First-principles data

| compound | symmetry | case | functional | remark | work function φ [eV] |
|---|---|---|---|---|---|
| (010) La2C2O surface | C2/c | thickness t = 4.3 Å | HSE06 | doubtful | 1.63 |
| (100) HfFeP surface | Pnma | thickness t = 12.4 Å | PBEsol | - | 4.81 |
| (100) RbCuFCl2 surface | I4/mcm | thickness t = 7.3 Å | r2SCAN+D4 | - | 6.35 |
| NiAsS | Pca21 | (100) surface, 8.4 Å film | HSE06 | - | 5.11 |
| BaAu3Ge | I4mm | (100) surface, 4.7 Å film | r2SCAN | - | 3.38 |
| (11-20) HfTaB4 surface | P6/mmm | thickness t = 6.2 Å | HSE12s+SOC | - | 4.74 |
| (010) Sr2CaGa2Ge2 surface | Immm | thickness t = 4.6 Å | r2SCAN+SOC | - | 2.80 |
| RhPdZnGa | P4mm | (110) surface, 12.9 Å film | r2SCAN+rVV10 | - | 4.92 |
| (010) brannerite-type UTi2O6 surface | - | thickness t = 5.6 Å | EV93 | doubtful | 3.10 |
| (111) AuCu3-type USn3 surface | - | thickness t = 7.9 Å | r2SCAN+SOC | not the ground state; doubtful | 3.94 |
| BaCuGa2 | Cmcm | (001) surface, 14.2 Å film | PBEsol | - | 3.36 |
| (11-20) Sc2TeS surface | R3m | thickness t = 7.5 Å | v2-sregTM | - | 3.57 |
| LaYCu2Si2 | - | slab cut parallel to the (11-20) plane, around 8 Å in thickness, indices relative to the ordered structure's axes, outermost Cu exchanged for Ag | r2SCAN | - | 3.54 |
| (101) BaYCo4P4 surface | P4/mmm | thickness t = 3.5 Å | HISS | doubtful | 4.28 |
| IrPTe | - | slab cut parallel to the (100) plane, around 10 Å in thickness, indices relative to the ordered structure's axes, outermost Te exchanged for S | rMGGAC | - | 4.89 |
| (101) CuAl5 surface | P4/mmm | thickness t = 10.9 Å | vdW-DF3-opt2 | - | 4.34 |
| (11-20) PtPdAgB surface | R3m | thickness t = 4.6 Å | BLYP | - | 4.22 |
| Hf2Se3Te | Pm | 2D sheet, 2-layer | LDA | - | 5.20 |
| Sc2Au3Ag | - | slab cut parallel to the (110) plane, thickness ~12 Å, Cu replacing the outermost Ag atoms | PBEsol | - | 4.22 |
| Mn4CuS8 | F-43m | (001) surface, 4.6 Å film | PBEsol | not the ground state | 5.36 |
| (110) SrLaAuGe surface | F-43m | thickness t = 7.9 Å | HISS+SOC | - | 3.10 |
| RhSn2 | - | slab cut parallel to the (101) plane, thickness ~11 Å, Ge replacing the outermost Sn atoms | r2SCAN | - | 4.54 |
| (110) Pt5Ni4Cu surface | P4/mmm | thickness t = 7.6 Å | PBEsol | - | 5.39 |
| ScTe3 | - | 2D sheet | PBEsol | doubtful | 4.54 |
| (10-10) Ti6CoS2 surface | P-62m | thickness t = 5.8 Å | HSE06 | - | 3.88 |
| (100) SrMg2Bi2 surface | C2/m | thickness t = 9.8 Å | v2-sregTM | - | 3.96 |
| In2Te | - | (110) film, about 12 Å thick | PBEsol | - | 4.22 |
| (100) Ni3Sn surface | I4/mmm | thickness t = 5.6 Å | HSE06 | - | 4.52 |
| (100) ZrRhCuSi2 surface | I-4m2 | thickness t = 3.7 Å | HISS | - | 4.27 |
| (110) RhNiAl2 surface | Fm-3m | thickness t = 4.1 Å | r2SCAN | - | 4.83 |
| (010) Sr3In4Ge2 surface | C2/m | thickness t = 4.6 Å | HSE06 | - | 3.06 |
| (010) B19′ TiPd surface | - | thickness t = 13.6 Å | PBEsol | - | 4.28 |